First-principles data

Compound; Space group; Case; Method; Remark; Result
baddeleyite-type hafnium dioxide; -; (H_i–C_O) defect complex, on the O site with 3 Hf neighbours at a mean 2.08 Å, net spin 1 μB at charge +2 and 0 μB at charge +1; HISS; "it has rearranged away from the named sites; one charge is never the lowest (negative U); such values missed their lab check"; "Eem for electron capture at q = +2 (vertical, if radiative) 2.33 eV; vertical optical ionization energy, electron to the conduction band, initial charge state +1 4.78 eV"
4H-SiC; P63mc; interstitial Ni, net spin 1 μB at charge +1 and 0 μB at charge 0; hybrid DFT (HSE06); such energies were too low in their lab check; "Eem for electron capture at q = +1 (vertical, if radiative) 2.00 eV; vertical optical ionization energy, electron to the conduction band, initial charge state 0 2.82 eV; vertical photoluminescence energy for hole capture at charge 0 0.32 eV; vertical photoionization energy for hole emission from charge state +1 1.14 eV"